First-principles data

In5 Zn1 (Cmmm) by r²SCAN -> energy of formation 0.1 eV per atom
RbRaF6 (P-3) by r²SCAN -> energy of formation -2.2 eV per atom
Mo5 Ta2 (I4/mmm) by r2SCAN+SOC -> energy of formation -0.2 eV per atom
Ag1 Se1 Te1 Y1 (R-3m) by GAM (remark: doubtful: it includes the strain energy of another functional's geometry) -> energy of formation -0.7 eV per atom
CH2P4 (P1) by SevenNet-0 (machine-learned potential) (remark: doubtful: it includes the strain energy of another functional's geometry) -> energy of formation 0.3 eV per atom
Ag5 Pd5 Sn2 (Pmm2), Pmm2-type order, 58% pairs of dissimilar atoms by MACE-MPA-0 (machine-learned potential) -> energy of formation -0.2 eV per atom
C1 Cr1 W1 Zr1 (P-6m2) by PET-OMat-S (machine-learned potential) -> energy of formation 0.0 eV per atom
Mg1 Sb4 Te7 (P-3m1) by LDA (remark: doubtful: it includes the strain energy of another functional's geometry) -> energy of formation -0.2 eV per atom